Pca2_1 ZrO2 (010) slab in vacuum (6 cation layers), c-axis polarization, 4 H2O added to each side of the slab, in-plane cell area 27 Å² / r2SCAN+rVV10 (remark: not checked against measurements) / CN_eff (cation layer 1 from the surface, two-face average) 6.8 / CN_eff (cation layer 2 from the surface, two-face average) 6.8 / CN_eff (cation layer 3 from the surface, two-face average) 6.8
HfO2(-111) (monoclinic, hydroxylated, 2.3 terminal OH nm⁻² + 2.3 bridging OH nm⁻²), Cl atom (bonded to S, and to Hf of the surface) of intact adsorbed SOCl2, adsorption density 0.76 nm⁻² / HSE06 ΔSCF on r2SCAN+rVV10 geometries (remark: its lab check passed, but had no case like this; partly dissociated, with a bond stretched by over 18%; at best metastable, as a reacted form is lower) / binding energy Eb of the chlorine 2p3/2 level with respect to the vacuum level of the surface without adsorbates (calibrated to one measured line) 203.40 eV
trimethylsilylated α-cristobalite SiO2(101) (2.4 OSiMe3/nm², 2.4 OH/nm²), band of the rock of CH3 bonded to Si (the highest in wavenumber of 3 such; one mode per cell) at the reacting site after the step O-H* + HfCl4 → O-HfCl3* + HCl, 1.6 nm² per periodic cell / DFT (PBEsol) (remark: such values missed their lab check in r2SCAN+rVV10; one of several forms of this termination; the product may have lower forms) / harmonic vibrational frequency 879 cm-1
Al2O3 on As-terminated GaAs(001), As atom (bonded to 1 As at 2.51 Å and 2 Ga at 2.52 to 2.56 Å; 0.0 Å from the defect's centre; 0.8 Å into the GaAs from the interface) at an As dangling bond (backed by two Ga) (charge +1; 0.8 Å into the GaAs from the interface) in a stack / hybrid DFT (HSE06) (remark: one small model of the interface) / ground-state intrinsic atomic orbital charge q_IAO of As -0.11 e
outward N diffusion at Al3Ta(110) (Al-terminated), most weakly bound atom of a 4.3 atoms/nm² N adlayer (3 per cell), the rest remaining adsorbed, from its most stable site at a depth of 2.15–5 Å to its most stable subsurface site within 2.15 Å of the surface / rev-vdW-DF2 + harmonic transition-state theory (remark: not checked against measurements) / log10 of the rate coefficient in 1/s at 200 °C 5.9 / log10 of the rate coefficient in 1/s at 300 °C 7.1 / log10 of the rate coefficient in 1/s at 400 °C 8.0
interstitial Pd in amorphous HfO2, charge state q = 0, lowest-energy site per supercell, averaged over supercells / DFT (r2SCAN) (remark: this method missed its lab check; a learned potential made the glass) / nearest-neighbor distance of Pd 2.08 Å
the second transition state in the aqueous oxidation of the Si-Si bond of Si(OH)-Si at a corner of a ten-atom cage cut from silicon and capped with H, as on a (111) face (a cluster model of silicon) by peracetic acid with HF, 3 further explicit waters, etchant at 1 mol/L, its parts already together, multistep oxidation; at this point: Si-O forms, Si-Si breaks and O-O breaks / B3LYP-D4/C-PCM / silicon–silicon separation along the bond to the leaving group 2.434 Å / imaginary frequency magnitude 413 cm-1
amorphous InGaZnO4 with 6.9 OH per nm², band of the symmetric Si-O stretch of O bonded to C and Si (mixed with the O-C stretch of CH2 bonded to C and O; Ga-O stretch of O bonded to Ga and Si; one mode per cell) at the reacting site after the step O-H* + Si(OEt)4 → O-Si(OEt)3* + EtOH, 1.2 nm² cell / r2SCAN+rVV10 (remark: one small patch, and a learned potential made the glass; the product may have lower forms) / average length of the stretching bonds 1.635 Å / interatomic force constant along the bond axis, from the Cartesian Hessian 24.0 eV/Å² / weight of the assigned motion in the band 44 %
the reaction Rh(cod)(Cp)* + H* → Rh(cod)* + CpH* on Rh(100), cod: 1,5-cyclooctadiene / harmonic transition-state theory on optB88-vdW//rev-vdW-DF2 (remark: the same calculation in rev-vdW-DF2 missed its lab check on barriers; the path may rise further; only an estimate, as no saddle converged) / log₁₀(k1/s⁻¹), forward step, per site with θ = 1 for each adsorbed reactant, T = 200 °C 10.1 / log₁₀(k1/s⁻¹), forward step, per site with θ = 1 for each adsorbed reactant, T = 300 °C 10.4 / log₁₀(k1/s⁻¹), forward step, per site with θ = 1 for each adsorbed reactant, T = 400 °C 10.7 / log10(k_rev/s⁻¹) at 300 °C, per site at unit coverages -4.6
silicon carbide (SiC) in P63mc, #186, Te on Si's site at the triple Shockley stacking fault (5,3) on (0001), polytype: 4H, Zhdanov order: towards the Si face, charge: 0, reference: same defect at the cubic site in bulk / PBEsol on rescaled r2SCAN geometries (VASP) (remark: not checked against measurements) / relative defect energy ΔE at a cubic (k) site 0.9 Å from the fault mid-plane towards the anion-polar face -0.315 eV / E_seg (hexagonal stacking, 1.6 Å from the fault midplane toward the cation face) -0.164 eV / relative defect energy ΔE at a cubic (k) site 3.5 Å from the fault mid-plane towards the anion-polar face -0.409 eV
orthorhombic (Pca2_1) Hf0.5Zr0.5O2(001) ferroelectric capacitor with Mo(110) electrodes at zero bias, 8 cation planes thick, ordered alloy, bcc Mo strained to fit the film, abrupt single-domain model, polarization counted from cubic fluorite, with W in place of all the outermost cations and 1 O added for each outermost cation at its top interface, polarized toward the top interface / RPBE on r2SCAN+rVV10 geometries (remark: the same calculation in HSE06 missed its lab check) / electron injection barrier at the electrode to which the polarization points 1.36 eV
amorphous InGaZnO_x (In/Ga/Zn molar ratio 1/3/6), O atom (of a hydroxyl; neighbours Ga at 1.92 Å (which has 4 O), Zn at 2.05 Å (4 O), Zn at 2.16 Å (4 O); H at 1.005 Å; 1.01 Å from the defect) at an O vacancy holding two H (charge +2; as one H on metal and a hydroxyl; the missing O was bonded to 4 Zn; nearest metals Zn at 1.8 Å, Zn at 2.1 Å, Zn at 2.7 Å, Zn at 2.9 Å and Ga at 3.5 Å) / DFT (r2SCAN) (remark: such values missed their lab check; a learned potential made the glass) / C_Q (e²qQ/h) of ¹⁷O -4.36 MHz / electric-field-gradient (EFG) asymmetry η 0.18